PET-OMAD-S (machine-learned potential) gives GaAlInBP4 (space group Pm) a ΔH_mix relative to GaAl2BP4 (Amm2) and GaIn2BP4 (Amm2) of 11.45 meV per atom.